Calculated properties

SeO2 in Ama2; r²SCAN, for one domain at 0 K; size of the longitudinal piezoelectric coefficient d along c 44.2 pC/N
AgGeBr3 in R3c; r²SCAN+rVV10, for one domain at 0 K; size of the longitudinal piezoelectric coefficient d along c 31.9 pC/N
BaH2TeO2F4 in Pmn21; r²SCAN, for one domain at 0 K; size of the longitudinal piezoelectric coefficient d along c 3.6 pC/N
K₆HgSe₄ in P6₃mc; r²SCAN+rVV10, for one domain at 0 K; size of the longitudinal piezoelectric coefficient d along c 37.6 pC/N
InGaN₂ in Pna2₁; LDA, for one domain at 0 K; size of the longitudinal piezoelectric coefficient d along c 5.2 pC/N
Rb₂MgGeCl₆ in R3̄; a symmetry test for piezoelectricity; size of the longitudinal piezoelectric coefficient d along c 0.0 pC/N; largest coupling of a longitudinal thickness vibration 0.0 %; largest longitudinal piezoelectric strain coefficient 0.0 pC/N; largest longitudinal piezoelectric stress coefficient 0.00 C/m²; largest transverse coefficient e31,f of a clamped film 0.00 C/m²; largest longitudinal piezoelectric voltage coefficient 0 mV m/N
Ca₇Mg₅Te₄O₂₄ in R3; r²SCAN, for one domain at 0 K; size of the longitudinal piezoelectric coefficient d along c 20.4 pC/N
Mg(IO₃)₂ (magnesium iodate) in P2₁; r²SCAN, for one domain at 0 K; size of the longitudinal piezoelectric coefficient d along c 0.0 pC/N
CsLi₄Cl₅ in Amm2; r²SCAN, for one domain at 0 K; size of the longitudinal piezoelectric coefficient d along c 33.2 pC/N
Na₄Ba₃SrH₁₂ in Pm; r²SCAN, for one domain at 0 K; size of the longitudinal piezoelectric coefficient d along c 5.1 pC/N
rhombohedral BiAlO₃ in R3c; r²SCAN, for one domain at 0 K; size of the longitudinal piezoelectric coefficient d along c 17.7 pC/N
LiCaYN2 in P3m1; r²SCAN+rVV10, for one domain at 0 K; size of the longitudinal piezoelectric coefficient d along c 2.0 pC/N